First-principles data

crystal, space group, theory, modulus of rigidity [GPa], Young's modulus of elasticity [GPa]
PbSnTe2, "R-3m, no. 166", r2SCAN+rVV10, 30, 73
CaMg6V5O12, "Cm, no. 8", r2SCAN+U, 116, 282
Si2OI6, "R-3, no. 148", r2SCAN, 1, 3
MnZrN2, P3m1, r2SCAN, 78, 203
CaCu2AuTc4O12, "Immm, no. 71", r2SCAN+U, 90, 238
Y8Ti5Tc3O28, "R-3m, no. 166", r2SCAN+U, 107, 273
Ti3W5Co2, "P4/mmm, no. 123", r2SCAN, 108, 278
Co2Rh, "P63/mmc, no. 194", r2SCAN, 87, 233